First-principles data

- C$_{4}$H$_{14}$N$_{2}$O$_{11}$S$_{2}$U (space group No. 15): r2SCAN+rVV10 electrons per atom (filled shells, S 3p) 1.2, band centre from the valence band top (filled shells, S 3p) -5.86 eV
- La$_{8}$PtGe$_{5}$ (space group No. 82): DFT (r2SCAN) electrons per atom (filled shells, Ge 4s) 1.4, band centre from the Fermi level (filled shells, Ge 4s) -7.62 eV, electrons per atom (filled shells, Ge 4p) 3.0, band centre from the Fermi level (filled shells, Ge 4p) -1.43 eV
- AgAu$_{9}$Sn$_{2}$ (space group No. 2): DFT (r2SCAN) electrons per atom (filled shells, Ag 4d) 9.9, band centre from the Fermi level (filled shells, Ag 4d) -4.46 eV, electrons per atom (filled shells, Au 5d) 9.7, band centre from the Fermi level (filled shells, Au 5d) -4.31 eV, electrons per atom (filled shells, Sn 5s) 1.7, band centre from the Fermi level (filled shells, Sn 5s) -7.09 eV
- K$_{6}$Na$_{15}$Tl$_{18}$H (space group No. 200): DFT (r2SCAN) electrons per atom (filled shells, K 3p) 6.0, band centre from the valence band top (filled shells, K 3p) -15.60 eV, electrons per atom (filled shells, Tl 6s) 1.6, band centre from the valence band top (filled shells, Tl 6s) -5.98 eV, electrons per atom (filled shells, Tl 6p) 2.2, band centre from the valence band top (filled shells, Tl 6p) -1.60 eV
- Zn$_{2}$FeSbO$_{6}$ (space group No. 146): r2SCAN+U electrons per atom (filled shells, Zn 3d) 9.9, band centre from the valence band top (filled shells, Zn 3d) -4.29 eV, electrons per atom (filled shells, Fe 3d) 5.6, band centre from the valence band top (filled shells, Fe 3d) -5.77 eV, electrons per atom (filled shells, Sb 5s) 0.7, band centre from the valence band top (filled shells, Sb 5s) -8.26 eV
- NiAuAl (space group No. 107): DFT (r2SCAN) electrons per atom (filled shells, Ni 3d) 9.0, band centre from the Fermi level (filled shells, Ni 3d) -1.72 eV, electrons per atom (filled shells, Au 5d) 9.6, band centre from the Fermi level (filled shells, Au 5d) -5.41 eV, electrons per atom (filled shells, Al 3p) 2.5, band centre from the Fermi level (filled shells, Al 3p) -4.64 eV
- RbI2Br4 (space group Fddd): r2SCAN+rVV10 electrons per atom (filled shells, Rb 4p) 6.0, band centre from the Fermi level (filled shells, Rb 4p) -10.23 eV, electrons per atom (filled shells, I 5p) 4.7, band centre from the Fermi level (filled shells, I 5p) -2.33 eV, electrons per atom (filled shells, Br 4p) 5.4, band centre from the Fermi level (filled shells, Br 4p) -2.11 eV
- CsMn(SCN)3 (space group P21/c): DFT (r2SCAN) electrons per atom (filled shells, Cs 5p) 6.0, band centre from the valence band top (filled shells, Cs 5p) -8.10 eV, electrons per atom (filled shells, Mn 3d) 5.2, band centre from the valence band top (filled shells, Mn 3d) -2.30 eV, electrons per atom (filled shells, C 2p) 2.1, band centre from the valence band top (filled shells, C 2p) -4.96 eV
- K$_{2}$OsBr$_{6}$ (space group No. 139): r2SCAN+rVV10 electrons per atom (filled shells, K 3p) 6.0, band centre from the valence band top (filled shells, K 3p) -13.50 eV, electrons per atom (filled shells, Os 5d) 6.3, band centre from the valence band top (filled shells, Os 5d) -3.37 eV, electrons per atom (filled shells, Br 4p) 5.4, band centre from the valence band top (filled shells, Br 4p) -2.90 eV
- La$_{4}$IrPtI$_{2}$ (space group No. 10): r2SCAN+rVV10 electrons per atom (filled shells, Pt 5d) 8.8, band centre from the Fermi level (filled shells, Pt 5d) -4.00 eV, electrons per atom (filled shells, I 5p) 5.3, band centre from the Fermi level (filled shells, I 5p) -5.05 eV
- Ca$_{4}$AgAu$_{5}$ (space group No. 123): DFT (r2SCAN) electrons per atom (filled shells, Ag 4d) 9.9, band centre from the Fermi level (filled shells, Ag 4d) -4.68 eV, electrons per atom (filled shells, Au 5d) 9.8, band centre from the Fermi level (filled shells, Au 5d) -4.58 eV
- Cs$_{3}$Y$_{2}$ThS$_{6}$ (space group No. 12): r2SCAN+rVV10 electrons per atom (filled shells, S 3p) 4.9, band centre from the Fermi level (filled shells, S 3p) -4.32 eV
- Mn2Co2Al7 (space group C2/m): DFT (r2SCAN) electrons per atom (filled shells, Mn 3d) 5.9, band centre from the Fermi level (filled shells, Mn 3d) -2.32 eV, electrons per atom (filled shells, Co 3d) 8.0, band centre from the Fermi level (filled shells, Co 3d) -1.98 eV, electrons per atom (filled shells, Al 3p) 2.3, band centre from the Fermi level (filled shells, Al 3p) -4.02 eV
- Cs$_{5}$BiH$_{2}$ (space group No. 63): r2SCAN+rVV10 electrons per atom (filled shells, Cs 5p) 6.0, band centre from the valence band top (filled shells, Cs 5p) -10.04 eV, electrons per atom (filled shells, Bi 6s) 1.8, band centre from the valence band top (filled shells, Bi 6s) -8.87 eV, electrons per atom (filled shells, Bi 6p) 4.7, band centre from the valence band top (filled shells, Bi 6p) -0.32 eV
- Y$_{2}$MnCuC (space group No. 123): DFT (r2SCAN) electrons per atom (filled shells, C 2p) 3.5, band centre from the Fermi level (filled shells, C 2p) -2.84 eV
- ScSi (space group No. 62): DFT (r2SCAN) electrons per atom (filled shells, Sc 3d) 2.0, band centre from the Fermi level (filled shells, Sc 3d) -1.86 eV, electrons per atom (filled shells, Si 3p) 3.1, band centre from the Fermi level (filled shells, Si 3p) -3.35 eV